Crystal & Space group & Case & Functional & Remark & Result \\
\hline
monoclinic HfO$_{2}$ & - & substitutional La on the Hf site adjacent to substitutional Zr on the Hf site (LaHf–ZrHf), charge 0, spin 1/2, about C1 symmetry, nucleus: Hf with 7 O at 2.02 to 2.29 Å, 3.89 Å from the atom with the most spin & HSE06 & - & atomic spin population (Voronoi partitioning) 0.005 electrons; atomic p spin population ρ$_{p}$ (PAW sphere) 0.001 electrons; atomic d spin population ρ$_{d}$ (PAW sphere) 0.002 electrons \\
zinc-blende GaP & F-43m & Hf on Ga's site, charge 0, spin 1/2, about D2 symmetry, nucleus: Ga with 4 P at 2.35 to 2.36 Å, 3.9 Å from the atom with the most spin, mean of 4 alike, the lower in isotropic coupling's size of 2 such & DD-PBE0 on HSE06 geometries & - & atomic spin population (Voronoi partitioning) 0.004 electrons \\
4H-SiC & - & substitutional Mg on the Si site adjacent to substitutional N on the C site (MgSi–NC), 4H polytype, charge 0, spin 1/2, on the hexagonal site of C and the quasi-cubic site of Si, about C1 symmetry, nucleus: Si with 4 C at 1.85 to 1.88 Å, 1.85 Å from the atom with the most spin, mean of 2 alike & DD-PBE0 on HSE06 geometries & - & atomic spin population (Voronoi partitioning) 0.006 electrons \\
Ge & - & Ti at an interstitial site (Ti$_{\mathrm{i}}$), at the measured lattice, charge +1, spin 3/2, about Td symmetry, nucleus: Ge with 4 Ge at 2.44 to 2.45 Å, 4.71 Å from the atom with the most spin, mean of 12 alike & PBEsol on HSE06 geometries & - & atomic spin population (Voronoi partitioning) 0.007 electrons \\
Si & - & substitutional Te dopant adjacent to F at an interstitial site (Te$_{\mathrm{Si}}$–F$_{\mathrm{i}}$), charge 0, spin 1/2, about C3v symmetry, nucleus: Si with 4 Si at 2.36 Å, 4.49 Å from the atom with the most spin, mean of 3 alike & HSE06 & the cell is far too small for this state; sensitive to the k-mesh & atomic spin population (Voronoi partitioning) 0.004 electrons; s-orbital spin population in the atom's PAW sphere 0.003 electrons \\
C & Fd-3m & Ni on C's site, charge -1, spin 3/2, about Td symmetry, nucleus: C with 4 C at 1.52 to 1.55 Å, 3.92 Å from the atom with the most spin, mean of 12 alike & r2SCAN on HSE06 geometries & - & atomic spin population (Voronoi partitioning) 0.024 electrons \\
HfSiO$_{4}$ & I4$_{1}$/amd & substitutional P on the Si site adjacent to substitutional Ti on the Hf site (PSi–TiHf), charge -1, spin 1, about Cs symmetry, nucleus: Si with 4 O at 1.60 to 1.63 Å, 3.51 Å from the atom with the most spin & HSE06 & - & atomic spin population (Voronoi partitioning) 0.005 electrons; s-orbital spin population in the atom's PAW sphere 0.001 electrons; atomic p spin population ρ$_{p}$ (PAW sphere) 0.002 electrons; atomic d spin population ρ$_{d}$ (PAW sphere) 0.001 electrons \\
corundum (Al$_{2}$O$_{3}$) & - & substitutional Y on the Al site adjacent to substitutional Y on the Al site (YAl–YAl), charge -1, spin 1/2, about C1 symmetry, nucleus: Y with 7 O at 2.08 to 3.05 Å, part of the defect and with the most spin & PBEsol on HSE06 geometries & - & atomic spin population (Voronoi partitioning) 0.250 electrons \\